Computed values

| compound | symmetry | system | functional | migration barrier for Mg by vacancies along the easiest path, by a learned potential [eV] |
|---|---|---|---|---|
| NiAs-type magnesium selenide | - | ion: Mg, by: vacancy, directions: 1 | a learned potential (on structures that it relaxed and DFT didn't) | 0.32 |
| MgZn<sub>2</sub>Cl<sub>6</sub> | Pmmn, no. 59 | ion: Mg, by: vacancy, directions: 1 | a learned potential (on structures that it relaxed and DFT didn't) | 0.30 |